Calculated properties

| formula | symmetry | case | method | remark | result |
|---|---|---|---|---|---|
| Cs$_{2}$NaScCl$_{6}$ double perovskite | Fm$\bar{3}$m, cubic | ε$_{biax}$ = +2% in the (001) plane | mBEEF | - | strain energy per atom 2.301 meV per atom; avg. in-plane stress (+ = tension) 0.782 GPa |
| rhombohedral ScIn$_{3}$S$_{6}$ | R32, rhombohedral | R32-type order, 50% pairs of dissimilar atoms | r²SCAN | doubtful | m$_{h}$* (harmonic average over directions) 0.912 mₑ |
| monoclinic C$_{6}$H$_{18}$F$_{2}$N$_{2}$Pd | C2/m, monoclinic | - | rVV10 | - | formation energy -0.4 eV per atom |
| Rh6SnPb | Cm | - | PBEsol | - | formation energy -0.1 eV per atom |